[r2SCAN+rVV10] cubic LuTl3 (Pm-3m): theoretical band-gap energy = 0.00 eV
[PBEsol+DMFT] CoPd (Pnma): theoretical band-gap energy = 0.00 eV [observed: Pd0.5Co0.5 (alloy): band gap 0 eV (metallic, no gap)]
[r2SCAN+D3(BJ)] TiMo3Se6Te2 (Imm2), +1.5% biaxial strain in the (010) plane: theoretical band-gap energy = 0.00 eV
[PBEsol+SOC] CaPt6B2 (P6/mmm), at 3 GPa: theoretical band-gap energy = 0.00 eV
[PBEsol] rhombohedral Ga5Al2As4P3 (R3m): theoretical band-gap energy = 1.01 eV
[LDA+SOC] 1T-ZrTe2 (P-3m1): theoretical band-gap energy = 0.00 eV
[r2SCAN+rVV10] trigonal NbTi2Si3C6 (P3m1): theoretical band-gap energy = 0.00 eV
[LDA] CaMgGa4 (P6/mmm): theoretical band-gap energy = 0.00 eV
[HSE06] mu-Nb6Co7 (R-3m): theoretical band-gap energy = 0.00 eV
[HSE06] tetragonal SrCaW2O8 (I-4): theoretical band-gap energy = 5.89 eV
[r2SCAN] tetragonal HfFeAl5 (P4/mmm): theoretical band-gap energy = 0.00 eV
[PBEsol] orthorhombic BaSrIrO4 (Cmmm): theoretical band-gap energy = 0.00 eV